DFT results

HSE predicts that trigonal LaYO3 in P3m1 has a magnetic moment per atom of 0.00 μB/atom.